Computed values

SiSe2F5 [C2/m] by HSE06+D3(BJ) (remark: doubtful: it includes the strain energy of another functional's geometry) => enthalpy of formation -2.23 eV/atom
MgYPt2Si2 [P-3m1] by HSE06 (remark: doubtful: it includes the strain energy of another functional's geometry) => enthalpy of formation -1.07 eV/atom
Au2Ca3 [P-3m1] by PBEsol => enthalpy of formation -0.63 eV/atom
Sn2SrBa3S8 [C2] by rev-vdW-DF2 => enthalpy of formation -1.58 eV/atom
AlAg2Sc3 [P-3m1] by PBEsol => enthalpy of formation -0.36 eV/atom
Mg3Cd2Se5 [R-3m] by PBEsol => enthalpy of formation -0.93 eV/atom
AlInScY [P4mm] by PBEsol => enthalpy of formation -0.47 eV/atom
LaFI2 [P6_3/mmc] by r2SCAN+D3(BJ) => enthalpy of formation -2.91 eV/atom